MgCdZn2S4 in I-4m2 was studied in DFT-HSE06, where its computed smallest direct gap equals 2.000 eV.